First-principles data

## CaMg5As4 in P-3m1
r2SCAN meta-GGA results
mn* parallel to the (001) plane: 0.30 m0
me* along c: 2.0 m0

## Na3TlPu2Se6 in C2/m
r2SCAN+rVV10 results
electron m* (∥ a): 4.9 m0
electron m* (∥ b): 13 m0

## Sr2SiO4 in P21/m, No. 11
r2SCAN meta-GGA results
electron m* (∥ b): 0.38 m0
effective mass of conduction electrons along a direction inclined 7° to the reciprocal lattice vector a*: 0.46 m0
effective electron mass at 7° to the c direction: 0.57 m0

## Nd3AlS6 in Cmc21, No. 36
r2SCAN+rVV10 results
electron m* (∥ a): 0.35 m0
electron m* (∥ b): 1.6 m0
me* along c: 2.9 m0